* Ta4Nb7 in P-1: r2SCAN meta-GGA mean Bader basin volume (Ta) 18.9 Å³, mean Bader basin volume (Nb) 17.5 Å³
* triclinic C28H32N2Si2 in P-1, No. 2: r2SCAN+rVV10 nearest neighbours (N–H) 1.01 Å, nearest neighbours (H–C) 1.08 Å, nearest neighbours (C–C) 1.22 Å, nearest neighbours (N–C) 1.38 Å, nearest neighbours (Si–C) 1.83 Å
* Sr2SnS4 in Pnma: r2SCAN+rVV10 electron density of states mass 0.64 m_e, effective density of conduction states at 300 K 1.3e+19 per cm³, distance to the next conduction band 0.00 eV, hole mass 2.4 m_e, hole density of states mass 3.8 m_e, effective density of valence states at 300 K 1.8e+20 per cm³
* Sr2MgIn12 in P4/nbm: r2SCAN meta-GGA volume 28.3 Å³/atom